Simulation summary

DFT-r2SCAN run on Tl2Sb2O(PO4)2 (P-1) finished: G = 6 GPa, elastic modulus = 15 GPa
r2SCAN+rVV10 run on Ta-W compound Ta3W2 (I4/mmm) finished: G = 68 GPa, elastic modulus = 186 GPa [expt.: Ta0.6W0.4 (alloy, Im-3m): Young's modulus = 290 GPa (polycrystal, powder metallurgy, read from smoothed curve)]
r2SCAN+rVV10 run on BPH4 (P3_1) finished: G = 3 GPa, elastic modulus = 8 GPa
DFT-r2SCAN run on TiGeAs (P4/nmm) finished: G = 84 GPa, elastic modulus = 205 GPa